{"compound": "a-GaZnO (Ga:Zn = 1:5)", "system": "Zn atom (bonded to 5 O and 1 H; to 5 O without the defect; 2.05 Å from the defect) at an O vacancy with one H 2.4 Å away (charge -1; as H on metal; the missing O was bonded to 4 Zn; the metals nearest to the vacant site are Zn at 1.6 Å, Zn at 1.6 Å, Zn at 1.8 Å, Zn at 2.3 Å and Zn at 3.2 Å)", "method": "r²SCAN", "remark": "such values missed their lab check; a learned potential made the glass; the structure isn't a minimum in HSE06; it may ionize in a larger cell; metals trap two of the electrons, and in HSE06 such forms are almost never as stable as charge +1; the sign means little, as η is near 1", "C_Q (e²qQ/h) of ⁶⁷Zn [MHz]": 9.5, "asymmetry ηQ of the quadrupole coupling tensor": 0.96}
{"compound": "amorphous In-Zn oxide (In:Zn = 1:5)", "system": "Zn atom (neighbours O at 1.91, 1.96 and 2.13 Å; H at 1.79 Å; nearest metal Zn at 2.67 Å; 1.79 Å from the defect) at an O vacancy holding one H (charge -1; as H on metal; the missing O was bonded to 1 In and 3 Zn; nearest metals Zn at 1.8 Å, Zn at 2.0 Å, Zn at 2.2 Å, In at 2.7 Å and Zn at 3.0 Å)", "method": "r²SCAN", "remark": "such values missed their lab check; a learned potential made the glass; it may ionize in a larger cell; metals trap two of the electrons, and in HSE06 such forms are almost never as stable as charge +1; includes a lasting rearrangement of the glass", "C_Q (e²qQ/h) of ⁶⁷Zn [MHz]": -25.0, "asymmetry ηQ of the quadrupole coupling tensor": 0.33}
{"compound": "a-GaZnO (Ga:Zn = 1:1)", "system": "Zn atom (bonded to 4 O; 3.57 Å from the defect) at interstitial H (charge -1; as a hydroxyl; nearest metals Zn at 2.2 Å, Zn at 2.5 Å, Ga at 2.7 Å, Ga at 2.8 Å and Ga at 3.0 Å)", "method": "HSE06 on r2SCAN geometries", "remark": "such values missed their lab check; a learned potential made the glass; metals trap two of the electrons", "C_Q (e²qQ/h) of ⁶⁷Zn [MHz]": 24.0}
{"compound": "a-InZnO (In:Zn = 1:2)", "system": "Zn atom (bonded to 4 O; 3.67 Å from the defect) at an O vacancy holding one H (charge +1; as H on metal; the missing O was bonded to 4 Zn; nearest metals Zn at 1.8 Å, Zn at 1.8 Å, Zn at 2.0 Å, Zn at 2.4 Å and Zn at 3.1 Å)", "method": "r²SCAN", "remark": "such values missed their lab check; a learned potential made the glass", "C_Q (e²qQ/h) of ⁶⁷Zn [MHz]": -12.4, "asymmetry ηQ of the quadrupole coupling tensor": 0.84}
{"compound": "amorphous indium gallium zinc oxide with an atomic ratio of In:Ga:Zn = 1:1:4", "system": "Zn atom (bonded to 4 O; 3.60 Å from the defect) at interstitial H (charge +1; as a hydroxyl; nearest metals Zn at 2.4 Å, Zn at 2.4 Å, Zn at 2.5 Å, Zn at 2.7 Å and In at 2.7 Å)", "method": "HSE06 on r2SCAN geometries", "remark": "such values missed their lab check; a learned potential made the glass; the sign means little, as η is near 1", "C_Q (e²qQ/h) of ⁶⁷Zn [MHz]": -15.2}